Calculated properties

With a collision-limit estimate on PBE0-D3(BJ), we obtain for the gas-phase reaction InH2(SiH3) → InH2 + SiH3 (remark: not checked against measurements) an upper-bound log10 k(p→∞) at 200 °C, with k in s⁻¹ of -11.8, an upper-bound log10 k(p→∞) at 300 °C, with k in s⁻¹ of -6.9 and an upper-bound log10 k(p→∞) at 400 °C, with k in s⁻¹ of -3.5.